DFT results

tetragonal (P4mm) BaTiO3(001) sandwiched between SrO-terminated SrRuO3(001) electrodes under short-circuit conditions (17 cation-containing layers, TiO2 facing the electrodes, film at -1% equibiaxial strain, cubic SrRuO3 perovskite strained into registry with it, atomically abrupt, monodomain) was studied in r2SCAN+rVV10 (remark: not checked against measurements; sensitive to spin; a band edge is near the Fermi level in r2SCAN+rVV10, so carriers may spill into the film), where its electric displacement field at the center of the film equals 27.1 μC cm⁻².
a zero-bias (short-circuit) wurtzite AlN(0001) capacitor with two SrO-terminated SrNbO3(001) contacts (cubic-phase perovskite SrNbO3 strained onto a film of 8 cation planes, atomically abrupt contacts, single-domain state) was studied in r2SCAN+rVV10 (remark: not checked against measurements; the electrode is strained by up to 5.7%; an electrode reconstructed; sensitive to spin), where its electric displacement field at the center of the film equals 117.4 μC cm⁻².
the RhAl(110)/w-AlN(0001)/RhAl(110) heterostructure under short-circuit boundary conditions (monodomain ferroelectric 8 cation layers thick, CsCl-type RhAl constrained to its in-plane lattice, abrupt interfaces) was studied in r2SCAN+rVV10 (remark: not checked against measurements; the electrode is strained by up to 6.4%; sensitive to the k-mesh), where its electric displacement field at the center of the film equals 134.5 μC cm⁻².
Within r2SCAN+rVV10, a shorted capacitor of tetragonal (P4mm) PbZr0.5Ti0.5O3 (001) between VO2-ended SrVO3(001) electrodes (17 cation planes thick, ending in PbO, ordered alloy, cubic perovskite SrVO3 strained to fit the film, abrupt single-domain model) (remark: not checked against measurements; sensitive to spin; a band edge is near the Fermi level in r2SCAN+rVV10, so carriers may spill into the film) is found to have an electric displacement field at the center of the film of 73.6 μC cm⁻².
a short-circuited V(001)/PbTiO3(001)/V(001) capacitor with a tetragonal P4mm film (TiO2-terminated film of 17 cation planes, bcc V electrodes coherently strained to the film, sharp interfaces, monodomain) was studied in r2SCAN+rVV10 (remark: not checked against measurements; the electrode is strained by up to 7.9%; sensitive to the k-mesh; carriers spilled into the film in r2SCAN+rVV10, so barriers and fields reflect a pinned band edge, not the interface), where its electric displacement field at the center of the film equals 87.3 μC cm⁻².
tetragonal (P4mm) PbTiO3(001) sandwiched between SrO-terminated SrRuO3(001) electrodes under short-circuit conditions (13 cation planes thick, ending in TiO2, cubic perovskite SrRuO3 strained to fit the film, abrupt single-domain model, polarity named as it started) was studied in r2SCAN+rVV10 (remark: not checked against measurements; the film lost most of its polarization as it relaxed; sensitive to spin), where its electric displacement field at the center of the film equals 17.7 μC cm⁻².
Within r2SCAN+rVV10, tetragonal (P4mm) BaTiO3(001) sandwiched between NiO2-terminated LaNiO3(001) electrodes under short-circuit conditions (ferroelectric thickness 17 cation layers, BaO terminal planes, cubic perovskite LaNiO3 contacts strained to match the film, ideally abrupt interfaces, one domain) (remark: not checked against measurements; sensitive to spin; a band edge is near the Fermi level in r2SCAN+rVV10, so carriers may spill into the film) is found to have an electric displacement field at the center of the film of 21.9 μC cm⁻².